Simulation summary

Calculations on O_i in low-density a-InGaZnO4 (ρ = 4.75 g/cm³) (at a site where it rests at charge 0 as a peroxide ion, with O bonded to Ga at 1.90 Å, In at 2.28 Å, and O bonded to Zn at 2.15 Å, In at 2.25 Å, In at 2.26 Å) with r²SCAN (remark: a learned potential made the glass; not checked against measurements, and a related check on crystals missed; the RPA puts such levels lower in energy; one site in one model; includes a lasting rearrangement of the glass) yield a transition level (0/2−) below E_c of 0.96 eV.